Computed values

PET-OMat-S (machine-learned potential) gives a (11-20) slab of ordered Ta0.5Nb0.5N in P-6m2, No. 187 (8.9 Å thick) a surface formation energy of 2.20 J m-2.
DFT (PBE) gives a (100) slab of PdNiGe in P4/nmm, No. 129 (5.5 Å thick) a surface formation energy of 1.46 J m-2.
PET-OMat-S+D3(BJ) (machine-learned potential) predicts that a (11-20) slab of ordered In0.5Al0.5P0.5As0.5 in R3m, No. 160 (6.1 Å thick) has a surface formation energy of 0.81 J m-2.
DFT (PBE) predicts that a (10-10) slab of CsNiCl3-type cesium cadmium tribromide (13.7 Å thick) has a surface formation energy of 0.06 J m-2.